Calculated properties

crystal; symmetry; functional; result
H2FeSeO5; C2/c, No. 15; MACE-MPA-0 (machine-learned potential); "GH 18.79 GPa; Young's modulus (Voigt–Reuss–Hill average) 49.43 GPa; νH 0.315; aggregate compressional wave velocity VP 4.515 km/s; speed of sound (shear waves, polycrystal) 2.345 km/s; elastic Debye temperature θD 344.1 K"
Cu3Ni; Pm-3m, No. 221; EAM (force field); "GH 61.11 GPa; Young's modulus (Voigt–Reuss–Hill average) 158.9 GPa; C11 177.2 GPa; C12 110.3 GPa; C44 91.41 GPa; νH 0.300"
Mg3AlGaO6; R3m; SevenNet-l3i5 (machine-learned potential); "GH 47.55 GPa; Young's modulus (Voigt–Reuss–Hill average) 129.0 GPa; C11 217.1 GPa; C12 151.2 GPa; C13 89.09 GPa; C33 255.0 GPa"
Cd3MnS4; Pmm2, No. 25; MACE-MPA-0 (machine-learned potential); "GH 14.81 GPa; Young's modulus (Voigt–Reuss–Hill average) 40.58 GPa; frequency of the highest optical mode at Γ in the computed cell 295.6 cm⁻¹; νH 0.370; aggregate compressional wave velocity VP 4.090 km/s; speed of sound (shear waves, polycrystal) 1.857 km/s"